When CaScFe4 (F-43m) is calculated with MACE-MPA-0 (machine-learned potential), the lowest optical phonon at the zone centre (negative if imaginary) is 145.2 cm⁻¹.

When IrNi2Cu2Al5 (Cm) is calculated with PET-OMat-S (machine-learned potential), the lowest optical phonon at the zone centre (negative if imaginary) is 95.39 cm⁻¹.

We ran PBE+D3(BJ) on 2H-SnS2 (P-3m1) (under biaxial strain of +3% in the (0001) plane, other dimensions fixed) and found that its lowest optical phonon at the zone centre (negative if imaginary) is 186.9 cm⁻¹.

When InAlN2 (C2/m) is calculated with r2SCAN, the lowest optical phonon at the zone centre (negative if imaginary) is -160.4 cm⁻¹, the mean electronic relative permittivity is 6.591 and the long-wavelength refractive index (mean over directions) is 2.567.

When MgZnO2 (P3m1) is calculated with PBE, the lowest optical phonon at the zone centre (negative if imaginary) is 128.5 cm⁻¹ and the mean electronic relative permittivity is 3.770.

We ran PET-OMat-S (machine-learned potential) on CoNi2Ge6 (Immm) and found that its lowest optical phonon at the zone centre (negative if imaginary) is 91.26 cm⁻¹.

We ran MACE-MPA-0+D3(BJ) (machine-learned potential) on 3R-InSe and found that its lowest optical phonon at the zone centre (negative if imaginary) is 42.91 cm⁻¹.

We ran SevenNet-0 (machine-learned potential) on MgCu3O4 (Cm) and found that its lowest optical phonon at the zone centre (negative if imaginary) is 57.64 cm⁻¹.

When InBNSb (P3m1) is calculated with PET-OMat-S (machine-learned potential), the lowest optical phonon at the zone centre (negative if imaginary) is 67.87 cm⁻¹.

When HfO2 (P4_2/nmc) (uniaxially strained by -1.5% along [100]) is calculated with PBE, the lowest optical phonon at the zone centre (negative if imaginary) is -68.87 cm⁻¹.

We ran PBEsol on Li2SiO3 (Cmc2_1) and found that its lowest optical phonon at the zone centre (negative if imaginary) is 202.4 cm⁻¹, its mean electronic relative permittivity is 2.722 and its long-wavelength refractive index (mean over directions) is 1.650. When it is measured, the refractive index is 1.61 (at 589 nm, greatest principal value).

We ran PBEsol on Sb2Hf2O7 (Fd-3m) and found that its lowest optical phonon at the zone centre (negative if imaginary) is -215.7 cm⁻¹.

When In2PAs (P-4m2) is calculated with PBE+D3, the lowest optical phonon at the zone centre (negative if imaginary) is 54.30 cm⁻¹.

When Ga3PAs2 (Imm2) (-2.25% [001] uniaxial strain, lateral dimensions fixed) is calculated with GFN1-xTB (tight binding), the lowest optical phonon at the zone centre (negative if imaginary) is 63.13 cm⁻¹.

When In4GaAl3N8 (Cm) is calculated with PET-OMat-S (machine-learned potential), the lowest optical phonon at the zone centre (negative if imaginary) is 75.98 cm⁻¹.

We ran PBEsol on CdGePSb (R3m) and found that its lowest optical phonon at the zone centre (negative if imaginary) is 26.74 cm⁻¹.